VN [P-6m2], In on N's site, rich limits set by the pure elements or spontaneous vacancies, ignoring other compounds by RPBE on r2SCAN geometries (remark: not checked against measurements; a structure wasn't relaxed in its final electronic state) → In impurity formation energy in the V-rich limit, referenced to bulk In 10.50 eV, In impurity formation energy in the N-rich limit, referenced to bulk In 12.45 eV
an extra Fe atom in amorphous Al2O3, charge +3, Fermi level at mid-gap, mean over cells' lowest sites by HSE06 on r2SCAN geometries (remark: not checked against measurements; a learned potential made the glass; the glass settled further in some cells) → insertion energy relative to an isolated Fe atom -2.16 eV
V2N [P-31m], Fe on V's site by optB86b-vdW on r2SCAN geometries (remark: not checked against measurements) → Fe impurity formation energy, referenced to bulk Fe and bulk V 1.68 eV
hexagonal tantalum diboride [P6/mmm], one C atom captured by the B monovacancy, C coordinated by 3 B, vacancy formation energy included, C from CH4 releasing H2, removed B referenced to elemental B by RPBE on rescaled r2SCAN geometries (remark: not checked against measurements; the real crystal is probably full of vacancies, unlike this ideal one) → solution energy without ZPE correction 4.12 eV, energy of solution corrected for zero-point vibrations using r2SCAN frequencies 3.57 eV
NbB2 [P6/mmm], Si on B's site by r²SCAN (remark: not checked against measurements; the ideal crystal is unstable in this method) → Si impurity formation energy, referenced to bulk Si and bulk B 3.16 eV
trigonal diniobium nitride [P-31m], Zn substituting for Nb (ZnNb) by optB86b-vdW on r2SCAN geometries (remark: not checked against measurements) → Zn impurity formation energy, referenced to bulk Zn and bulk Nb 2.32 eV
cubic tungsten mononitride [Pm-3m], Ca substituting for W (CaW), element-rich limits at μ_i = μ_i(pure element) or where a vacancy formation energy reaches zero, other compounds neglected by PBEsol on r2SCAN geometries (remark: not checked against measurements) → Ca impurity formation energy in the W-rich limit, referenced to bulk Ca 2.70 eV, Ca impurity formation energy in the N-rich limit, referenced to bulk Ca 1.61 eV
cubic hafnium carbide [Fm-3m], Cr substituting for Hf (CrHf), element-rich limits at μ_i = μ_i(pure element) or where a vacancy formation energy reaches zero, other compounds neglected by RPBE on r2SCAN geometries (remark: not checked against measurements) → Cr impurity formation energy in the Hf-rich limit, referenced to bulk Cr 2.45 eV, Cr impurity formation energy in the C-rich limit, referenced to bulk Cr 1.33 eV
V2AlC [P63/mmc], Cl trapped at a vacancy of Al, Cl next to 3 V, including the vacancy's formation, Cl taken from Cl2 gas, removed Al referred to the pure element by r²SCAN (remark: not checked against measurements) → solution energy without ZPE correction 2.50 eV, E_sol (with ZPE) 2.54 eV
cubic AlSc [Pm-3m], Mn substituting for Sc (MnSc) by optB86b-vdW on r2SCAN geometries (remark: not checked against measurements) → Mn impurity formation energy, referenced to bulk Mn and bulk Sc 1.14 eV
single Ni impurity atom in glassy SiOₓ with x = 1.5, total charge +1, E_F halfway between the band edges, sample mean over cells with the metal at each cell's lowest-energy site by PBEsol on r2SCAN geometries (remark: not checked against measurements; the glass is a bond-switching model; this method may prefer other sites) → E_sol (ref. bulk Ni) 2.83 eV, insertion energy relative to an isolated Ni atom -2.63 eV
hexagonal rhenium [P63/mmc], Cr substitutional (CrRe) by optB86b-vdW on r2SCAN geometries (remark: not checked against measurements) → dissolution energy of Cr, referenced to bulk Cr 0.63 eV